| Compound | Space group | Case | Functional | Remark | Result |
|---|---|---|---|---|---|
| monoclinic ZrO2 | P21/c | K on Zr's site | HSE | - | distance between K and its nearest neighbor O in the -3 charge state 2.33 Å; displacement of K from the lattice site in charge state -3 0.12 Å |
| monoclinic hafnium(IV) oxide | - | K substituting for Hf (K_{Hf}) | r²SCAN | this charge state isn't settled | distance between K and its nearest neighbor O in the +1 charge state 2.32 Å; displacement of K from the lattice site in charge state +1 0.92 Å; distance between K and its nearest neighbor O in the -1 charge state 2.32 Å; displacement of K from the lattice site in charge state -1 0.20 Å; distance between K and its nearest neighbor O in the -2 charge state 2.32 Å; displacement of K from the lattice site in charge state -2 0.19 Å |